Simulation summary

- bare copper(111), HfCl4 adsorbed on a full inhibitor layer of isopropanol (bound by iPrOH → C3H7O* + ½ H2; 3.4 per nm²), supercell area of 1.48 nm²: r²SCAN+rVV10 (remark: not checked against measurements; the adsorbed precursor has a lower state, perhaps behind a barrier) ΔE_ads for the molecularly adsorbed state (negative = stable) -0.45 eV
- bare C54-TiSi2(001), H2O adsorbed on a full inhibitor layer of ethanol (bound by EtOH → C2H5O* + H*; 5.1 per nm²), 1.57 nm² cell: r²SCAN+rVV10 (remark: this method missed its lab check on layers' densities and losses; the reference surface relaxed to a lower form; the slab has a lower form) ΔE_ads for the molecularly adsorbed state (negative = stable) -0.47 eV
- bare ruthenium(0001), tetrakis(dimethylamido)hafnium adsorbed on a full inhibitor layer of 1-hexene (bound by BuCHCH2 → C6H11* + ½ H2; 4.4 per nm²), less one molecule per cell,, supercell area of 1.57 nm²: optB88-vdW//r²SCAN+rVV10 (remark: not checked against measurements) ΔE_ads for the molecularly adsorbed state (negative = stable) -1.36 eV
- (1̄11) facet of monoclinic HfO₂ bearing 2.3 terminal and 2.3 bridging hydroxyl (OH) groups per square nanometer, HfCl4 adsorbed on a full inhibitor layer of (dimethylamino)trimethylsilane (bound by SiMe3(NMe2) + H* → SiC3H9* + C2H7N; 3.1 per nm²), supercell area of 1.31 nm²: r²SCAN+rVV10 (remark: not checked against measurements) ΔE_ads for the molecularly adsorbed state (negative = stable) -0.34 eV
- clean TiN(100) surface, (1,3-cyclohexadiene)(p-cymene)ruthenium adsorbed, supercell area of 1.16 nm²: rev-vdW-DF2//r²SCAN+rVV10 (remark: not checked against measurements; crowded by its periodic images; the adsorbed molecule has a nearly broken bond) ΔE_ads for the molecularly adsorbed state (negative = stable) -1.16 eV
- a-SiO₂ with an OH site density of 4.1 sites/nm², hydridodimethylaluminium adsorbed on a full inhibitor layer of (dimethylamino)trimethylsilane (bound by SiMe3(NMe2) + H* → SiC3H9* + C2H7N; 2.8 per nm²), less one molecule per cell,, supercell area of 1.45 nm²: optB88-vdW//r²SCAN+rVV10 (remark: not checked against measurements; one patch of a glass that a learned potential made; the slab has a lower form) ΔE_ads for the molecularly adsorbed state (negative = stable) -1.00 eV
- bare tungsten(110), H2O adsorbed on a full inhibitor layer of (diethylamino)trimethylsilane (bound by SiMe3(NEt2) → SiC7H18N* + ½ H2; 2.0 per nm²), supercell area of 1.48 nm²: rev-vdW-DF2//r²SCAN+rVV10 (remark: r2SCAN+rVV10 missed its lab check on layers' densities and losses) ΔE_ads for the molecularly adsorbed state (negative = stable) -0.21 eV
- amorphous WO3 with 4.1 OH per nm² (a model of tungsten's native oxide), HfCl4 adsorbed on a full inhibitor layer of 3-hexyne (bound by hexyne + H* → C6H11*; 2.7 per nm²), 1.46 nm² cell: r²SCAN+rVV10 (remark: not checked against measurements; one patch of a glass that a learned potential made) ΔE_ads for the molecularly adsorbed state (negative = stable) -0.61 eV
- amorphous Si₃N₄ surface with 4.3 NH₂ nm⁻² and 4.3 NH nm⁻², HfCl4 adsorbed on a full inhibitor layer of (3-aminopropyl)triethoxysilane (bound by APTES → SiC9H22NO3* + H*; 1.7 per nm²), less one molecule per cell,, supercell area of 1.16 nm²: ωB97M-V//r²SCAN+rVV10 (remark: not checked against measurements; one patch of a glass that a learned potential made; the slab has a lower form) ΔE_ads for the molecularly adsorbed state (negative = stable) -2.60 eV